Calculated properties

Crystal & Case & Theory & Remark & Result \\
\hline
amorphous InGaO_x (In/Ga = 3/1) & O atom (neighbours Ga at 1.90 Å (which has 5 O), In at 2.12 Å (5 O), In at 2.18 Å (6 O)), defect-free, melt-quenched sample 8, broadened by 1 eV, energy scale aligned to the experimental peak of ZnO & LAK with a full core hole on r²SCAN geometries & not checked against measurements; a learned potential made the glass & peak absorption cross section at the oxygen K edge (1st peak out of 4) 1.15 Mb; X-ray absorption cross-section σ at the 2nd of 4 O K-edge peaks 0.74 Mb; O K-edge absorption cross section at the 3rd of 4 peaks 0.71 Mb; O K-edge XAS peak cross-section (peak 4 of 4) 0.38 Mb \\
non-crystalline In–Ga–Zn oxide with [In]:[Ga]:[Zn] = 3:2:1 & O atom (neighbours Ga at 1.85 Å (which has 5 O), Ga at 2.04 Å (5 O), Zn at 2.05 Å (5 O), In at 2.15 Å (6 O)), defect-free, melt-quenched sample 4, broadened by 1 eV, energy scale aligned to the experimental peak of ZnO & LAK with a full core hole on r²SCAN geometries & not checked against measurements; a learned potential made the glass & peak absorption cross section at the oxygen K edge (1st peak out of 3) 1.16 Mb; X-ray absorption cross-section σ at the 2nd of 3 O K-edge peaks 0.84 Mb; O K-edge absorption cross section at the 3rd of 3 peaks 0.97 Mb \\
amorphous InGaZnO4 (cooled at 270 K/ps) & O atom (neighbours In at 2.09 Å (which has 3 O), In at 2.20 Å (5 O), In at 2.30 Å (6 O); 3.23 Å from the defect) at an O vacancy (charge 0; the missing O was bonded to 3 In and 1 Ga; nearest metals In at 1.5 Å, In at 2.1 Å, In at 2.4 Å, Ga at 2.8 Å and In at 3.7 Å), 1 eV broadening, energy scale calibrated to ZnO's measured peak & r²SCAN with half a core hole & not checked against measurements; a learned potential made the glass & peak absorption cross section at the oxygen K edge (1st peak out of 4) 0.96 Mb; X-ray absorption cross-section σ at the 2nd of 4 O K-edge peaks 0.90 Mb; O K-edge absorption cross section at the 3rd of 4 peaks 0.57 Mb; O K-edge XAS peak cross-section (peak 4 of 4) 0.47 Mb \\
amorphous GaZnO_x (Ga/Zn = 5/1) & O atom (neighbours Ga at 1.89 Å (which has 4 O), Ga at 1.90 Å (4 O), Ga at 1.96 Å (4 O)), defect-free, melt-quenched sample 4, broadened by 1 eV, energy scale aligned to the experimental peak of ZnO & r²SCAN with a full core hole & not checked against measurements; a learned potential made the glass & peak absorption cross section at the oxygen K edge (1st peak out of 2) 1.45 Mb; X-ray absorption cross-section σ at the 2nd of 2 O K-edge peaks 0.67 Mb \\
amorphous GaZnO_x (Ga/Zn = 2/1) & O atom (neighbours Ga at 1.86 Å (which has 4 O), Ga at 1.87 Å (4 O), Ga at 1.91 Å (4 O)), defect-free, melt-quenched sample 7, broadened by 1 eV, energy scale aligned to the experimental peak of ZnO & LAK with a full core hole on r²SCAN geometries & not checked against measurements; a learned potential made the glass & peak absorption cross section at the oxygen K edge (1st peak out of 2) 1.26 Mb; X-ray absorption cross-section σ at the 2nd of 2 O K-edge peaks 0.54 Mb \\
amorphous Ga-Zn oxide (Ga:Zn = 1:5) & O atom (neighbours Zn at 1.91 Å (which has 4 O), Zn at 1.92 Å (4 O), Zn at 2.06 Å (4 O), Zn at 2.08 Å (5 O)), defect-free, quenched sample 5, 1 eV broadening, energy scale calibrated to ZnO's measured peak & LAK with a full core hole on r²SCAN geometries & not checked against measurements; a learned potential made the glass & peak absorption cross section at the oxygen K edge (1st peak out of 2) 0.94 Mb; X-ray absorption cross-section σ at the 2nd of 2 O K-edge peaks 0.79 Mb \\
amorphous In-Zn oxide (In:Zn = 5:1) & O atom (neighbours In at 2.14 Å (which has 6 O), In at 2.14 Å (5 O), Zn at 2.15 Å (5 O), In at 2.25 Å (6 O)), defect-free, quenched sample 6, 1 eV broadening, energy scale calibrated to ZnO's measured peak & r²SCAN with half a core hole & not checked against measurements; a learned potential made the glass & peak absorption cross section at the oxygen K edge (1st peak out of 2) 1.08 Mb; X-ray absorption cross-section σ at the 2nd of 2 O K-edge peaks 0.92 Mb \\
amorphous In-Ga-Zn oxide (In:Ga:Zn = 3:1:1) & O atom (neighbours In at 2.00 Å (which has 5 O), In at 2.02 Å (5 O), In at 2.07 Å (6 O)), defect-free, quenched sample 7, 1 eV broadening, energy scale calibrated to ZnO's measured peak & r²SCAN with a full core hole & not checked against measurements; a learned potential made the glass & peak absorption cross section at the oxygen K edge (1st peak out of 2) 0.83 Mb; X-ray absorption cross-section σ at the 2nd of 2 O K-edge peaks 0.93 Mb \\
amorphous In-Zn oxide (In:Zn = 1:5) & O atom (neighbours Zn at 1.90 Å (which has 4 O), Zn at 1.92 Å (4 O), Zn at 1.96 Å (4 O), In at 2.22 Å (5 O)), defect-free, quenched sample 1, 1 eV broadening, energy scale calibrated to ZnO's measured peak & LAK with a full core hole on r²SCAN geometries & not checked against measurements; a learned potential made the glass & absorption cross-section at the only O K-edge peak 0.98 Mb \\
amorphous In-Ga-Zn oxide (In:Ga:Zn = 10:1:1) & O atom (neighbours In at 2.11 Å (which has 5 O), In at 2.15 Å (6 O), In at 2.23 Å (4 O), In at 2.38 Å (6 O); 1.89 Å from the defect) at an O vacancy (charge 0; the missing O was bonded to 3 In; nearest metals In at 2.1 Å, In at 2.2 Å, In at 2.8 Å, In at 3.6 Å and In at 3.6 Å), 1 eV broadening, energy scale calibrated to ZnO's measured peak & r²SCAN with half a core hole & not checked against measurements; a learned potential made the glass; it may ionize in a larger cell; includes a lasting rearrangement of the glass & peak absorption cross section at the oxygen K edge (1st peak out of 2) 1.17 Mb; X-ray absorption cross-section σ at the 2nd of 2 O K-edge peaks 0.86 Mb \\
amorphous Ga$_2$O$_3$ (a-Ga$_2$O$_3$) & mean spectrum of 8 random O atoms, defect-free, melt-quenched sample 7, broadened by 1 eV, energy scale aligned to the experimental peak of ZnO & LAK with a full core hole on r²SCAN geometries & not checked against measurements; a learned potential made the glass & peak absorption cross section at the oxygen K edge (1st peak out of 2) 1.05 Mb; X-ray absorption cross-section σ at the 2nd of 2 O K-edge peaks 0.77 Mb \\
amorphous In-Ga-Zn oxide (In:Ga:Zn = 1:1:2) & O atom (neighbours Zn at 1.95 Å (which has 4 O), In at 2.12 Å (6 O), In at 2.14 Å (5 O), In at 2.29 Å (6 O)), defect-free, quenched sample 7, 1 eV broadening, energy scale calibrated to ZnO's measured peak & LAK with a full core hole on r²SCAN geometries & not checked against measurements; a learned potential made the glass & peak absorption cross section at the oxygen K edge (1st peak out of 3) 0.78 Mb; X-ray absorption cross-section σ at the 2nd of 3 O K-edge peaks 0.78 Mb; O K-edge absorption cross section at the 3rd of 3 peaks 0.60 Mb \\
amorphous In$_2$O$_3$ (a-In$_2$O$_3$) & O atom (of a hydroxyl; neighbours In at 2.10 Å (which has 5 O), In at 2.27 Å (6 O); H at 0.981 Å; 0.98 Å from the defect) at interstitial H (charge +1; as a hydroxyl; nearest metals In at 2.6 Å, In at 2.6 Å, In at 2.6 Å, In at 2.7 Å and In at 2.8 Å), spectrum broadened by 1 eV, photon energies calibrated using the experimental ZnO peak & r²SCAN with a full core hole & not checked against measurements; a learned potential made the glass & peak absorption cross section at the oxygen K edge (1st peak out of 4) 0.61 Mb; X-ray absorption cross-section σ at the 2nd of 4 O K-edge peaks 1.08 Mb; O K-edge absorption cross section at the 3rd of 4 peaks 0.70 Mb; O K-edge XAS peak cross-section (peak 4 of 4) 0.37 Mb \\
amorphous In-Ga-Zn oxide (In:Ga:Zn = 1:4:1) & O atom (neighbours In at 2.08 Å (which has 5 O), In at 2.12 Å (5 O), In at 2.12 Å (6 O); 2.32 Å from the defect) at an O vacancy (charge +2; the missing O was bonded to 3 In and 1 Ga; nearest metals In at 2.4 Å, In at 2.5 Å, In at 2.5 Å, Ga at 2.5 Å and Ga at 3.2 Å), 1 eV broadening, energy scale calibrated to ZnO's measured peak & LAK with a full core hole on r²SCAN geometries & not checked against measurements; a learned potential made the glass; includes a lasting rearrangement of the glass & peak absorption cross section at the oxygen K edge (1st peak out of 2) 1.40 Mb; X-ray absorption cross-section σ at the 2nd of 2 O K-edge peaks 0.68 Mb \\
amorphous Ga-Zn oxide (Ga:Zn = 1:1) & O atom (neighbours Ga at 1.80 Å (which has 4 O), Ga at 1.87 Å (5 O), Ga at 1.88 Å (5 O)), defect-free, quenched sample 2, 1 eV broadening, energy scale calibrated to ZnO's measured peak & LAK with a full core hole on r²SCAN geometries & not checked against measurements; a learned potential made the glass & peak absorption cross section at the oxygen K edge (1st peak out of 3) 1.01 Mb; X-ray absorption cross-section σ at the 2nd of 3 O K-edge peaks 0.98 Mb; O K-edge absorption cross section at the 3rd of 3 peaks 0.73 Mb \\
non-crystalline In–Ga–Zn oxide with [In]:[Ga]:[Zn] = 1:3:6 & O atom (of a hydroxyl; neighbours Ga at 1.93 Å (which has 4 O), Zn at 2.09 Å (4 O); H at 0.971 Å; 0.97 Å from the defect) at interstitial H (charge +1; as a hydroxyl; nearest metals Ga at 2.5 Å, Zn at 2.6 Å, In at 3.0 Å, Zn at 3.0 Å and Zn at 3.1 Å), spectrum broadened by 1 eV, photon energies calibrated using the experimental ZnO peak & r²SCAN with a full core hole & not checked against measurements; a learned potential made the glass & absorption cross-section at the only O K-edge peak 1.92 Mb \\
amorphous InZnO_x (In/Zn = 1/2) & O atom (neighbours Zn at 1.96 Å (which has 5 O), Zn at 1.97 Å (4 O), In at 2.13 Å (6 O), In at 2.25 Å (6 O)), defect-free, melt-quenched sample 5, broadened by 1 eV, energy scale aligned to the experimental peak of ZnO & r²SCAN with a full core hole & not checked against measurements; a learned potential made the glass & peak absorption cross section at the oxygen K edge (1st peak out of 3) 0.79 Mb; X-ray absorption cross-section σ at the 2nd of 3 O K-edge peaks 0.81 Mb; O K-edge absorption cross section at the 3rd of 3 peaks 0.70 Mb \\
amorphous InZnO_x (In/Zn = 1/1) & O atom (neighbours Zn at 1.99 Å (which has 4 O), In at 2.13 Å (5 O), In at 2.14 Å (5 O), In at 2.15 Å (5 O); 2.81 Å from the defect) at an O vacancy (charge +2; the missing O was bonded to 3 In and 1 Zn; nearest metals In at 2.0 Å, Zn at 2.2 Å, In at 2.4 Å, In at 2.5 Å and In at 3.5 Å), spectrum broadened by 1 eV, photon energies calibrated using the experimental ZnO peak & r²SCAN with half a core hole & not checked against measurements; a learned potential made the glass & peak absorption cross section at the oxygen K edge (1st peak out of 2) 0.99 Mb; X-ray absorption cross-section σ at the 2nd of 2 O K-edge peaks 1.12 Mb \\
non-crystalline In–Ga–Zn oxide with [In]:[Ga]:[Zn] = 1:3:2 & O atom (neighbours Ga at 1.84 Å (which has 4 O), Ga at 1.87 Å (4 O), In at 2.15 Å (5 O)), defect-free, melt-quenched sample 6, broadened by 1 eV, energy scale aligned to the experimental peak of ZnO & LAK with a full core hole on r²SCAN geometries & not checked against measurements; a learned potential made the glass & peak absorption cross section at the oxygen K edge (1st peak out of 2) 1.17 Mb; X-ray absorption cross-section σ at the 2nd of 2 O K-edge peaks 1.02 Mb \\
amorphous In-Zn oxide (In:Zn = 2:1) & O atom (neighbours Zn at 1.96 Å (which has 4 O), In at 2.16 Å (5 O), In at 2.31 Å (5 O), In at 2.38 Å (6 O); 2.37 Å from the defect) at an O vacancy (charge +2; the missing O was bonded to 4 In; nearest metals In at 2.0 Å, In at 2.1 Å, In at 2.3 Å, In at 2.6 Å and In at 3.4 Å), 1 eV broadening, energy scale calibrated to ZnO's measured peak & r²SCAN with a full core hole & not checked against measurements; a learned potential made the glass & peak absorption cross section at the oxygen K edge (1st peak out of 3) 0.93 Mb; X-ray absorption cross-section σ at the 2nd of 3 O K-edge peaks 0.63 Mb; O K-edge absorption cross section at the 3rd of 3 peaks 0.38 Mb \\
non-crystalline In–Ga–Zn oxide with [In]:[Ga]:[Zn] = 1:1:4 & O atom (neighbours Ga at 1.87 Å (which has 4 O), Zn at 2.00 Å (4 O), Zn at 2.07 Å (4 O), Zn at 2.15 Å (4 O); 3.15 Å from the defect) at an O vacancy (charge +2; the missing O was bonded to 1 In, 1 Ga and 2 Zn; nearest metals Zn at 2.6 Å, In at 2.6 Å, Ga at 2.7 Å, Zn at 2.8 Å and Ga at 3.2 Å), spectrum broadened by 1 eV, photon energies calibrated using the experimental ZnO peak & r²SCAN with a full core hole & not checked against measurements; a learned potential made the glass & peak absorption cross section at the oxygen K edge (1st peak out of 3) 1.25 Mb; X-ray absorption cross-section σ at the 2nd of 3 O K-edge peaks 0.98 Mb; O K-edge absorption cross section at the 3rd of 3 peaks 0.43 Mb \\
amorphous Ga-Zn oxide (Ga:Zn = 1:2) & O atom (neighbours Ga at 1.79 Å (which has 4 O), Zn at 1.87 Å (4 O), Zn at 1.93 Å (4 O)), defect-free, quenched sample 2, 1 eV broadening, energy scale calibrated to ZnO's measured peak & r²SCAN with a full core hole & not checked against measurements; a learned potential made the glass & peak absorption cross section at the oxygen K edge (1st peak out of 2) 1.05 Mb; X-ray absorption cross-section σ at the 2nd of 2 O K-edge peaks 0.38 Mb \\
amorphous InGaO_x (In/Ga = 2/1) & O atom (neighbours Ga at 1.83 Å (which has 4 O), Ga at 1.96 Å (6 O), In at 2.16 Å (6 O)), defect-free, melt-quenched sample 2, broadened by 1 eV, energy scale aligned to the experimental peak of ZnO & r²SCAN with half a core hole & not checked against measurements; a learned potential made the glass & peak absorption cross section at the oxygen K edge (1st peak out of 3) 1.27 Mb; X-ray absorption cross-section σ at the 2nd of 3 O K-edge peaks 0.94 Mb; O K-edge absorption cross section at the 3rd of 3 peaks 0.96 Mb \\
amorphous In-Ga-Zn oxide (In:Ga:Zn = 2:1:3) & O atom (neighbours Zn at 1.94 Å (which has 4 O), In at 2.10 Å (6 O), In at 2.13 Å (6 O), In at 2.32 Å (6 O)), defect-free, quenched sample 1, 1 eV broadening, energy scale calibrated to ZnO's measured peak & r²SCAN with a full core hole & not checked against measurements; a learned potential made the glass & peak absorption cross section at the oxygen K edge (1st peak out of 3) 0.96 Mb; X-ray absorption cross-section σ at the 2nd of 3 O K-edge peaks 0.96 Mb; O K-edge absorption cross section at the 3rd of 3 peaks 0.32 Mb \\